We ran r2SCAN+rVV10 on ZrNi2Al4Si (space group I4/mmm) and found that its density ρ is 5.08 g/cc, its decomposition energy (negative if stable) is 61 meV/atom, its atomisation energy per atom is 5.04 eV/atom and its Fermi-level density of states is 0.25 per eV per atom. We ran DFT-r2SCAN on Ca2CrRe2O12 (space group Pba2) and found that its density ρ is 4.07 g/cc, its decomposition energy (negative if stable) is 33 meV/atom and its atomisation energy per atom is 5.60 eV/atom. When ScGaO3 (space group R3c) is calculated with DFT-r2SCAN, the density ρ is 5.10 g/cc, the decomposition energy (negative if stable) is 57 meV/atom and the atomisation energy per atom is 5.99 eV/atom. When TbZnSn (space group No. 194) is calculated with DFT-r2SCAN, the density ρ is 8.21 g/cc, the decomposition energy (negative if stable) is -69 meV/atom and the Fermi-level density of states is 0.15 per eV per atom. When Al$_{5}$SiP$_{4}$ (space group No. 160) is calculated with DFT-r2SCAN, the density ρ is 2.26 g/cc, the decomposition energy (negative if stable) is 93 meV/atom, the atomisation energy per atom is 4.12 eV/atom and the Fermi-level density of states is 0.14 per eV per atom. When Hf$_{4}$AsN$_{4}$Br$_{2}$ (space group No. 160) is calculated with r2SCAN+D4, the density ρ is 8.96 g/cc, the decomposition energy (negative if stable) is 24 meV/atom and the Fermi-level density of states is 0.14 per eV per atom. We ran DFT-PBEsol on W$_{4}$B$_{3}$ (space group No. 44) and found that its density ρ is 16.08 g/cc, its decomposition energy (negative if stable) is 21 meV/atom and its Fermi-level density of states is 0.31 per eV per atom. We ran DFT-r2SCAN on Ga$_{3}$GeO$_{6}$ (space group No. 8) and found that its density ρ is 5.74 g/cc, its decomposition energy (negative if stable) is 169 meV/atom, its atomisation energy per atom is 4.75 eV/atom and its Fermi-level density of states is 0.11 per eV per atom. When Sr$_{4}$Pt$_{6}$O$_{19}$ (space group No. 197) is calculated with DFT-PBEsol, the density ρ is 7.77 g/cc and the Fermi-level density of states is 0.44 per eV per atom. We ran DFT-r2SCAN on YNb3O6 (space group Cm) and found that its density ρ is 5.85 g/cc, its decomposition energy (negative if stable) is 215 meV/atom and its atomisation energy per atom is 6.82 eV/atom. When Nb$_{5}$MoNiCuB$_{6}$ (space group No. 8) is calculated with DFT-r2SCAN, the density ρ is 7.97 g/cc, the decomposition energy (negative if stable) is 54 meV/atom, the atomisation energy per atom is 6.61 eV/atom and the Fermi-level density of states is 0.34 per eV per atom. When Cu$_{2}$HgO$_{4}$ (space group No. 141) is calculated with r2SCAN+U, the density ρ is 7.49 g/cc and the decomposition energy (negative if stable) is 98 meV/atom. When Li19Cu2Zn3Si8 (space group R3m) is calculated with DFT-r2SCAN, the density ρ is 2.58 g/cc, the decomposition energy (negative if stable) is 20 meV/atom, the atomisation energy per atom is 2.76 eV/atom and the Fermi-level density of states is 0.13 per eV per atom. We ran DFT-r2SCAN on NaY$_{3}$Se$_{4}$ (space group No. 166) and found that its density ρ is 5.10 g/cc, its decomposition energy (negative if stable) is 10 meV/atom, its atomisation energy per atom is 4.94 eV/atom and its Fermi-level density of states is 0.36 per eV per atom. When LiGaAs$_{4}$ (space group No. 14) is calculated with r2SCAN+rVV10, the density ρ is 4.34 g/cc, the decomposition energy (negative if stable) is 69 meV/atom and the atomisation energy per atom is 3.09 eV/atom. When Tl$_{3}$PO$_{4}$ (thallium(I) phosphate) (space group No. 173) is calculated with DFT-r2SCAN, the density ρ is 7.34 g/cc, the decomposition energy (negative if stable) is -190 meV/atom and the atomisation energy per atom is 4.31 eV/atom. When Co$_{3}$P (tricobalt phosphide) (space group No. 129) is calculated with DFT-r2SCAN, the density ρ is 7.80 g/cc, the decomposition energy (negative if stable) is 18 meV/atom, the atomisation energy per atom is 4.72 eV/atom and the Fermi-level density of states is 0.51 per eV per atom. We ran r2SCAN+rVV10 on B$_{2}$P$_{2}$H$_{10}$ (space group No. 1) and found that its density ρ is 1.11 g/cc, its decomposition energy (negative if stable) is 38 meV/atom and its atomisation energy per atom is 3.19 eV/atom. When SnS2 (P-3m1) is measured, the density is 4.49 g/cm³ and the cohesive energy is 3.49 eV per atom (heats of formation). When 2H-tin disulfide is calculated with DFT-r2SCAN, the density ρ is 4.14 g/cc, the decomposition energy (negative if stable) is -82 meV/atom and the atomisation energy per atom is 3.55 eV/atom. When MgCrRhO4 (space group Imma) is calculated with r2SCAN+U, the density ρ is 5.37 g/cc and the decomposition energy (negative if stable) is -5 meV/atom. We ran r2SCAN+U on Ni$_{11}$O$_{12}$ (space group No. 164) and found that its density ρ is 6.44 g/cc, its decomposition energy (negative if stable) is 45 meV/atom and its Fermi-level density of states is 0.08 per eV per atom. Experimentally, Tm2O3 (Ia-3) has a density of 8.83 g/cm³ (cubic, theoretical density). We ran DFT-HSE06 on bixbyite thulium oxide and found that its density ρ is 9.14 g/cc and its decomposition energy (negative if stable) is -649 meV/atom. We ran rev-vdW-DF2 on MgBeNH (space group No. 166) and found that its density ρ is 2.29 g/cc. Experimentally, KCdCl3 (Pnma) has a density of 3.33 g/cm³ (E24). When KCdCl$_{3}$ (potassium cadmium trichloride) (space group No. 62) is calculated with r2SCAN+rVV10, the density ρ is 3.42 g/cc, the decomposition energy (negative if stable) is -29 meV/atom and the atomisation energy per atom is 3.06 eV/atom. We ran DFT-r2SCAN on Ba$_{4}$Ca$_{2}$YAgHf$_{8}$O$_{24}$ (space group No. 6) and found that its density ρ is 7.99 g/cc, its decomposition energy (negative if stable) is 64 meV/atom and its atomisation energy per atom is 6.96 eV/atom. When YTh$_{2}$H$_{6}$ (space group No. 164) is calculated with DFT-PBEsol, the density ρ is 8.12 g/cc, the decomposition energy (negative if stable) is 9 meV/atom and the Fermi-level density of states is 0.21 per eV per atom. We ran DFT-r2SCAN on CuAuAl$_{2}$Te$_{4}$ (space group No. 82) and found that its density ρ is 5.98 g/cc, its decomposition energy (negative if stable) is 21 meV/atom and its atomisation energy per atom is 3.33 eV/atom. In experiments on BeO (hexagonal, P63mc), the cohesive energy is 6.07 eV per atom (atomization enthalpy at 298 K, thermochemical cycle). In experiments on BeO (wurtzite, P63mc), the density is 3.01 g/cm³ (X-ray density). We ran DFT-r2SCAN on BeO (beryllium oxide) (space group No. 186) and found that its density ρ is 3.04 g/cc, its decomposition energy (negative if stable) is -2960 meV/atom and its atomisation energy per atom is 6.29 eV/atom. When AlVO$_{4}$ (aluminum vanadate) (space group No. 13) is calculated with r2SCAN+U, the density ρ is 2.64 g/cc. When Fe$_{2}$Co$_{7}$Al$_{2}$B$_{8}$ (space group No. 119) is calculated with DFT-r2SCAN, the density ρ is 6.87 g/cc, the decomposition energy (negative if stable) is 28 meV/atom, the atomisation energy per atom is 5.51 eV/atom and the Fermi-level density of states is 0.33 per eV per atom. We ran r2SCAN+rVV10 on CuAu-type In$_{0.5}$Ga$_{0.5}$As and found that its density ρ is 5.50 g/cc, its decomposition energy (negative if stable) is 23 meV/atom and its atomisation energy per atom is 3.32 eV/atom. When CaMg$_{2}$P$_{2}$ (space group No. 164) is calculated with DFT-r2SCAN, the density ρ is 2.32 g/cc, the decomposition energy (negative if stable) is -109 meV/atom and the atomisation energy per atom is 3.60 eV/atom.